Crystal	Symmetry	Theory	Highest phonon frequency [cm-1]	Highest longitudinal phonon frequency at gamma [cm-1]	Mean phonon frequency [cm-1]	Debye temperature of the mean phonon frequency [K]	Widest phonon gap [cm-1]	Zero point energy [meV/atom]
Cs$_2$CrO$_4$	#62	DFT (r2SCAN)	961	961	311	597	490	57.9